{"compound": "MgO", "space_group": "Fm-3m", "system": "vacancy of Mg next to a vacancy of O, in its lowest form at each charge", "method": "DD-r2SCAN", "remark": "not checked against measurements", "minimum principal component of the elastic dipole tensor, charge state -2, Fermi level at the valence band maximum (positive for expansion) [eV]": 5.9, "second-largest principal value of the elastic dipole tensor Pij at q = -2 with the Fermi level at the valence band edge (positive sign for expansion) [eV]": 7.5, "P_max(q = -2, EF = E_VBM), largest eigenvalue of the elastic dipole tensor (positive = expansion) [eV]": 7.5}
{"compound": "α-quartz silica", "system": "magnesium–vacancy defect pair (Mg_Si–V_O), lowest formation energy configuration for each q", "method": "DFT (r2SCAN)", "remark": "the supercell may bias an open shell's anisotropy; not checked against measurements", "minimum principal component of the elastic dipole tensor, charge state -1, Fermi level at the valence band maximum (positive for expansion) [eV]": -0.5, "second-largest principal value of the elastic dipole tensor Pij at q = -1 with the Fermi level at the valence band edge (positive sign for expansion) [eV]": 3.2, "P_max(q = -1, EF = E_VBM), largest eigenvalue of the elastic dipole tensor (positive = expansion) [eV]": 8.2}
{"compound": "diamond cubic Si", "space_group": "Fd-3m", "system": "Al on Si's site next to interstitial C, in its lowest form at each charge", "method": "hybrid DFT (HSE06)", "lowest eigenvalue of the elastic dipole tensor in charge state 0 (positive for lattice expansion) [eV]": -4.2, "intermediate principal elastic dipole component, charge 0 (sign convention: positive = expansive) [eV]": 9.8, "P1 in the 0 charge state (elastic dipole principal values ordered P1 ≥ P2 ≥ P3, positive for dilatation of the crystal) [eV]": 15.4}
{"compound": "hafnium oxide (HfO2)", "space_group": "Pca2_1", "system": "magnesium–vacancy defect pair (Mg_Hf–V_O), lowest formation energy configuration for each q", "method": "DD-r2SCAN", "remark": "not checked against measurements", "lowest eigenvalue of the elastic dipole tensor in charge state 0 (positive for lattice expansion) [eV]": -6.4, "intermediate principal elastic dipole component, charge 0 (sign convention: positive = expansive) [eV]": 2.0, "P1 in the 0 charge state (elastic dipole principal values ordered P1 ≥ P2 ≥ P3, positive for dilatation of the crystal) [eV]": 4.9}
{"compound": "4H-silicon carbide", "system": "chlorine interstitial defect (Cl_i), in the lowest-lying minimum on its diffusion path", "method": "hybrid DFT (HSE06)", "remark": "a rival form or path lies close; not checked against measurements", "minimum principal component of the elastic dipole tensor, charge state -1, Fermi level at the valence band maximum (positive for expansion) [eV]": 17.4, "second-largest principal value of the elastic dipole tensor Pij at q = -1 with the Fermi level at the valence band edge (positive sign for expansion) [eV]": 20.2, "P_max(q = -1, EF = E_VBM), largest eigenvalue of the elastic dipole tensor (positive = expansion) [eV]": 45.6}
{"compound": "beta-Si3N4", "space_group": "P63/m", "system": "Ta on Si's site, in its lowest form at each charge", "method": "DD-r2SCAN", "remark": "the supercell may bias an open shell's anisotropy; not checked against measurements", "lowest eigenvalue of the elastic dipole tensor in charge state 0 (positive for lattice expansion) [eV]": 9.7, "intermediate principal elastic dipole component, charge 0 (sign convention: positive = expansive) [eV]": 19.4, "P1 in the 0 charge state (elastic dipole principal values ordered P1 ≥ P2 ≥ P3, positive for dilatation of the crystal) [eV]": 24.3}
{"compound": "alpha-molybdenum disilicide", "space_group": "I4/mmm", "system": "iron substitutional on molybdenum (Fe_Mo)", "method": "DFT (r2SCAN)", "remark": "not checked against measurements", "P_min, lowest principal value of the elastic dipole tensor Pij (P > 0 for expansion) [eV]": -6.0, "middle principal value of the elastic dipole tensor Pij (positive = expands the crystal) [eV]": -4.3, "maximum eigenvalue of the elastic dipole tensor Pij (positive = expansive) [eV]": -4.3}
{"compound": "baddeleyite (zirconia)", "system": "nickel substitutional on zirconium (Ni_Zr), lowest formation energy configuration for each q", "method": "DFT (r2SCAN)", "remark": "the supercell may bias an open shell's anisotropy; not checked against measurements", "minimum principal component of the elastic dipole tensor, charge state -1, Fermi level at the valence band maximum (positive for expansion) [eV]": -9.6, "second-largest principal value of the elastic dipole tensor Pij at q = -1 with the Fermi level at the valence band edge (positive sign for expansion) [eV]": -1.6, "P_max(q = -1, EF = E_VBM), largest eigenvalue of the elastic dipole tensor (positive = expansion) [eV]": 0.1}
{"compound": "ZnTe", "space_group": "F-43m", "system": "interstitial H, in the lowest form on its migration path", "method": "hybrid DFT (HSE06)", "remark": "a rival form or path lies close; not checked against measurements", "minimum principal component of the elastic dipole tensor, charge state -1, Fermi level at the valence band maximum (positive for expansion) [eV]": 0.4, "second-largest principal value of the elastic dipole tensor Pij at q = -1 with the Fermi level at the valence band edge (positive sign for expansion) [eV]": 1.7, "P_max(q = -1, EF = E_VBM), largest eigenvalue of the elastic dipole tensor (positive = expansion) [eV]": 2.0}
{"compound": "IGZO (InGaZnO4)", "space_group": "P2/m", "system": "hydrogen–oxygen defect pair (H_i–O_i), cation-ordered structure, lowest-energy configuration for each charge state", "method": "DFT (r2SCAN)", "remark": "the pair may not be bound; the supercell may bias an open shell's anisotropy; not checked against measurements", "minimum principal component of the elastic dipole tensor, charge state +2, Fermi level at the valence band maximum (positive for expansion) [eV]": 11.1, "second-largest principal value of the elastic dipole tensor Pij at q = +2 with the Fermi level at the valence band edge (positive sign for expansion) [eV]": 15.2, "P_max(q = +2, EF = E_VBM), largest eigenvalue of the elastic dipole tensor (positive = expansion) [eV]": 36.8}
{"compound": "wurtzite aluminum nitride", "system": "sulfur substitutional on nitrogen (S_N), lowest formation energy configuration for each q", "method": "DFT (r2SCAN)", "remark": "not checked against measurements", "lowest eigenvalue of the elastic dipole tensor in charge state 0 (positive for lattice expansion) [eV]": 17.5, "intermediate principal elastic dipole component, charge 0 (sign convention: positive = expansive) [eV]": 18.7, "P1 in the 0 charge state (elastic dipole principal values ordered P1 ≥ P2 ≥ P3, positive for dilatation of the crystal) [eV]": 21.3}
{"compound": "wurtzite gallium nitride", "space_group": "P6_3mc", "system": "oxygen–vacancy defect pair (O_N–V_N), lowest formation energy configuration for each q", "method": "DD-r2SCAN", "remark": "not checked against measurements", "minimum principal component of the elastic dipole tensor, charge state +1, Fermi level at the valence band maximum (positive for expansion) [eV]": -5.4, "second-largest principal value of the elastic dipole tensor Pij at q = +1 with the Fermi level at the valence band edge (positive sign for expansion) [eV]": -4.0, "P_max(q = +1, EF = E_VBM), largest eigenvalue of the elastic dipole tensor (positive = expansion) [eV]": 4.9}